## reaction Rh(acac)(cod)* + O* → Rh(cyclo[CH2CH2CHCHCH2CHCHCH])(acac)* + OH* on Rh(111) precovered with 5.1 O per nm², 1.57 nm² cell, acac: acetylacetonate, cod: 1,5-cyclooctadiene
optB88-vdW//rev-vdW-DF2 results
remark: the same calculation in rev-vdW-DF2 missed its lab check on clean surfaces' barriers; the clean surface's cell may differ in width; it binds differently on the clean surface
energy of the transition state less that on the clean surface, both relative to the gas: 0.69 eV

## *CH3CH2I → *C2H5 + *I on C6H6*-precovered Mo(110), 1.7 C6H6* nm⁻², A = 1.75 nm²
RPBE//rev-vdW-DF2 results
remark: the clean surface's cell may differ in width; further bonds break past the saddle
energy of the transition state less that on the clean surface, both relative to the gas: 0.15 eV

## reaction Ir(C2H4)2(Cp)* → Ir(C2H4)2* + (Cp)* on Ir(111) precovered with 5.6 NH per nm², A = 1.61 nm²
optB88-vdW//rev-vdW-DF2 results
remark: the same calculation in rev-vdW-DF2 missed its lab check on clean surfaces' barriers; counts from the reactant's rearranged layer; the search may have missed a lower arrangement of the layer; a lower path, on which other bonds change too, may exist; the clean surface's value is doubtful; the saddle is mainly another motion than the bond's breaking; it binds differently on the clean surface
energy of the transition state less that on the clean surface, both relative to the gas: 1.14 eV

## the reaction HCOOH* → CHOH* + O* on Ru(10-15) precovered with 1.2 chd per nm², 1.69 nm² cell, chd: 1,3-cyclohexadiene
RPBE//rev-vdW-DF2 results
remark: the clean surface was searched harder than the layer; the clean surface's cell may differ in width
energy of the transition state less that on the clean surface, both relative to the gas: 0.04 eV

## decomposition of AlCl3* to AlCl2* + Cl* over aluminum-terminated Al3Ti(110) with preadsorbed fluorine (15.0 atoms/nm²), A = 1.4 nm²
RPBE//rev-vdW-DF2 results
remark: the saddle has no imaginary mode on a rigid slab; the surface itself rearranges; counts from the reactant's rearranged layer; may include a further rebuilding of the surface; it binds differently on the clean surface
energy of the transition state less that on the clean surface, both relative to the gas: 1.09 eV

## reaction ScCp2Cl* → Sc(cyclo[CCHCHCHCH])CpCl* + H* on Al/Sc-terminated Al3Sc(111) precovered with 5.4 C2H5 per nm², A = 2.03 nm²
rev-vdW-DF2 results
remark: this method missed its lab check on clean surfaces' barriers; the barrier may be too high, as the path starts above the reactants' lowest state; it binds differently on the clean surface
energy of the transition state less that on the clean surface, both relative to the gas: 2.19 eV

## dissociation of adsorbed Al(CH3)2Cl into Al(CH3)2* and Cl* on Al-terminated RuAl(100) bearing 2.5 acetylacetonate per nm², 1.61 nm² cell, acac: acetylacetonate
optB88-vdW//rev-vdW-DF2 results
remark: the same calculation in rev-vdW-DF2 missed its lab check on clean surfaces' barriers; the saddle has no imaginary mode on a rigid slab; it binds differently on the clean surface; the clean surface's cell may differ in width
energy of the transition state less that on the clean surface, both relative to the gas: 0.38 eV

## elementary step Ni(CO)4* → Ni(CO)3* + CO* over the Al/Ni termination of NiAl(110) after deposition of 12.8 Al atoms per nm², A = 0.94 nm²
rev-vdW-DF2 results
remark: this method missed its lab check on clean surfaces' barriers; the saddle has no imaginary mode on a rigid slab; the surface itself rearranges; the clean surface was searched harder than the layer; the clean surface's value is doubtful
energy of the transition state less that on the clean surface, both relative to the gas: 1.48 eV

## reaction Cu(Me-amd)* → Cu* + Me-amd* on Al-terminated θ-CuAl2(001) precovered with 2.2 Me-amd per nm², 1.83 nm² cell, Me-amd: N,N'-dimethylacetamidinate
rev-vdW-DF2 results
remark: this method missed its lab check on clean surfaces' barriers; the layer has a lower arrangement that the search missed; the saddle has no imaginary mode on a rigid slab; the surface itself rearranges; the clean surface was searched harder than the layer; the clean surface's cell may differ in width
energy of the transition state less that on the clean surface, both relative to the gas: -0.02 eV

## reaction SiH3N(CH3)2* → SiH2N(CH3)2* + H* on Si-terminated PtSi(011) (axes b < a < c) precovered with 3.8 PF3 per nm², A = 1.58 nm²
RPBE//rev-vdW-DF2 results
remark: counts from the reactant's rearranged layer
energy of the transition state less that on the clean surface, both relative to the gas: 1.06 eV

## decomposition of SiHCl3* to SiCl3* + H* over silicon-terminated tetragonal MoSi2(112) with preadsorbed bromine (6.5 atoms/nm²), A = 1.24 nm²
optB88-vdW//rev-vdW-DF2 results
remark: the same calculation in rev-vdW-DF2 missed its lab check on clean surfaces' barriers; the layer has a lower arrangement that the search missed; the surface itself rearranges; counts from the reactant's rearranged layer; the top may be too high, as its layer is in a higher form than the reactant's; it binds differently on the clean surface
energy of the transition state less that on the clean surface, both relative to the gas: 1.19 eV

## reaction Rh(CH2CHCH2)(CO)2* → Rh(CH2CHCH2)(CO)* + CO* on Si-terminated MnP-type RhSi(011) (axes b < a < c) precovered with 3.8 N(CH3)2 per nm², A = 1.58 nm²
r²SCAN+rVV10//rev-vdW-DF2 results
remark: the same calculation in rev-vdW-DF2 missed its lab check on clean surfaces' barriers; the clean surface's value is doubtful
energy of the transition state less that on the clean surface, both relative to the gas: 0.97 eV